Computed values

Formula; Case; Theory; Remark; Result
Ga2O3 in the amorphous phase; Ga atom (bonded to 5 O at 1.87 to 2.03 Å) (the higher in coupling of 2 such), defect-free, quenched sample 7; HSE06 on r2SCAN geometries; "such values missed their lab check; a learned potential made the glass"; quadrupole coupling C_Q of ⁷¹Ga 20.2 MHz
amorphous In-Ga oxide (In:Ga = 1:2); "Ga atom (neighbours O at 1.88, 1.91, 1.92 and 1.93 Å; H at 1.72 Å; nearest metal Ga at 2.83 Å; 1.72 Å from the defect) at interstitial H (charge -1; as H on metal; nearest metals Ga at 1.7 Å, In at 2.1 Å, Ga at 2.5 Å, Ga at 3.1 Å and Ga at 3.4 Å)"; r²SCAN; "such values missed their lab check; a learned potential made the glass; usually not the lowest form at this charge"; "quadrupole coupling C_Q of ⁷¹Ga 22.6 MHz; field-gradient asymmetry η 0.34"
amorphous GaZnO_x (Ga/Zn = 2/1); "Ga atom (bonded to 4 O; 2.36 Å from the defect) at interstitial H (charge -1; as a hydroxyl; nearest metals Ga at 2.4 Å, Ga at 2.6 Å, Ga at 2.9 Å, Zn at 3.0 Å and Ga at 3.1 Å)"; HSE06 on r2SCAN geometries; "such values missed their lab check; a learned potential made the glass; metals trap two of the electrons"; quadrupole coupling C_Q of ⁷¹Ga 11.0 MHz
amorphous Ga-Zn oxide (Ga:Zn = 5:1); "Ga atom (bonded to 4 O; 3.76 Å from the defect) at interstitial H (charge -1; as a hydroxyl; nearest metals Ga at 2.4 Å, Ga at 2.5 Å, Ga at 2.6 Å, Ga at 3.1 Å and Ga at 3.2 Å)"; LAK on r2SCAN geometries; "such values missed their lab check; a learned potential made the glass; metals trap two of the electrons; includes a lasting rearrangement of the glass"; quadrupole coupling C_Q of ⁷¹Ga -17.4 MHz
amorphous InGaO_x (In/Ga = 1/5); "Ga atom (bonded to 5 O; 3.36 Å from the defect) at interstitial H (charge -1; as H on metal; nearest metals Ga at 1.5 Å, Ga at 2.2 Å, Ga at 2.6 Å, Ga at 3.2 Å and Ga at 3.3 Å)"; LAK on r2SCAN geometries; "such values missed their lab check; a learned potential made the glass; usually not the lowest form at this charge"; quadrupole coupling C_Q of ⁷¹Ga 18.2 MHz
amorphous In-Ga-Zn oxide (In:Ga:Zn = 2:3:1); "Ga atom (bonded to 4 O; 3.20 Å from the defect) at interstitial H (charge -1; as a hydroxyl; nearest metals Zn at 2.3 Å, Ga at 2.5 Å, In at 2.7 Å, In at 3.0 Å and Ga at 3.1 Å)"; LAK on r2SCAN geometries; "such values missed their lab check; a learned potential made the glass; it may ionize in a larger cell; metals trap two of the electrons, and in HSE06 such forms are almost never as stable as charge +1; includes a lasting rearrangement of the glass"; quadrupole coupling C_Q of ⁷¹Ga -8.9 MHz
amorphous In-Ga-Zn oxide (In:Ga:Zn = 1:4:1); Ga atom (bonded to 4 O at 1.83 to 1.87 Å) (the highest in coupling of 3 such), defect-free, quenched sample 6; r²SCAN; "such values missed their lab check; a learned potential made the glass; the sign means little, as η is near 1"; "quadrupole coupling C_Q of ⁷¹Ga 8.9 MHz; field-gradient asymmetry η 0.97"
amorphous GaZnO_x (Ga/Zn = 1/1); Ga atom (bonded to 4 O at 1.79 to 1.88 Å), defect-free, quenched sample 5; HSE06 on r2SCAN geometries; "such values missed their lab check; a learned potential made the glass"; quadrupole coupling C_Q of ⁷¹Ga -20.2 MHz
amorphous InGaZnO_x (In/Ga/Zn molar ratio 1/2/1); "Ga atom (bonded to 5 O; 3.65 Å from the defect) at an O vacancy (charge +2; the missing O was bonded to 2 Ga and 1 Zn; nearest metals Zn at 2.1 Å, Ga at 2.3 Å, Ga at 2.9 Å, Ga at 3.0 Å and Zn at 3.7 Å)"; r²SCAN; "such values missed their lab check; a learned potential made the glass"; "quadrupole coupling C_Q of ⁷¹Ga 12.9 MHz; field-gradient asymmetry η 0.72"
amorphous InGaO_x (In/Ga = 2/1); "Ga atom (bonded to 4 O; 3.98 Å from the defect) at an O vacancy (charge 0; the missing O was bonded to 4 In; nearest metals In at 1.7 Å, In at 1.9 Å, In at 2.3 Å, In at 2.4 Å and Ga at 3.5 Å)"; r²SCAN; "such values missed their lab check; a learned potential made the glass; it may ionize in a larger cell; the sign means little, as η is near 1"; "quadrupole coupling C_Q of ⁷¹Ga -22.0 MHz; field-gradient asymmetry η 0.97"
amorphous Ga-Zn oxide (Ga:Zn = 1:2); "Ga atom (bonded to 4 O; 2.70 Å from the defect) at interstitial H (charge -1; as H on metal; nearest metals Zn at 1.7 Å, Ga at 1.7 Å, Ga at 2.7 Å, Zn at 2.8 Å and Zn at 3.1 Å)"; LAK on r2SCAN geometries; "such values missed their lab check; a learned potential made the glass; usually not the lowest form at this charge"; quadrupole coupling C_Q of ⁷¹Ga 15.3 MHz
amorphous InGaZnO_x (In/Ga/Zn molar ratio 1/3/6); Ga atom (bonded to 4 O at 1.83 to 1.88 Å), defect-free, quenched sample 5; r²SCAN; "such values missed their lab check; a learned potential made the glass"; "quadrupole coupling C_Q of ⁷¹Ga -15.9 MHz; field-gradient asymmetry η 0.29"
amorphous InGaZnO_x (In/Ga/Zn molar ratio 1/3/2); "Ga atom (bonded to 4 O; 3.78 Å from the defect) at interstitial H (charge +1; as a hydroxyl; nearest metals Ga at 2.3 Å, Zn at 2.4 Å, Zn at 2.4 Å, Ga at 2.7 Å and Zn at 2.7 Å)"; r²SCAN; "such values missed their lab check; a learned potential made the glass"; "quadrupole coupling C_Q of ⁷¹Ga 13.2 MHz; field-gradient asymmetry η 0.50"
amorphous In-Ga oxide (In:Ga = 1:1); "Ga atom (bonded to 6 O; 3.08 Å from the defect) at interstitial H (charge -1; as a hydroxyl; nearest metals Ga at 2.5 Å, In at 2.5 Å, In at 2.7 Å, In at 2.7 Å and In at 2.8 Å)"; HSE06 on r2SCAN geometries; "such values missed their lab check; a learned potential made the glass; it may ionize in a larger cell; metals trap two of the electrons, and in HSE06 such forms are almost never as stable as charge +1; includes a lasting rearrangement of the glass"; quadrupole coupling C_Q of ⁷¹Ga -13.0 MHz
amorphous InGaZnO4 of low density (4.75 g/cm³); "Ga atom (bonded to 4 O; 3.39 Å from the defect) at an O vacancy holding two H (charge 0; as two H on metals; the missing O was bonded to 1 In and 3 Zn; nearest metals Zn at 1.8 Å, In at 1.9 Å, Zn at 2.0 Å, Zn at 3.2 Å and Zn at 3.2 Å)"; LAK on r2SCAN geometries; "such values missed their lab check; a learned potential made the glass; includes a lasting rearrangement of the glass"; quadrupole coupling C_Q of ⁷¹Ga 15.2 MHz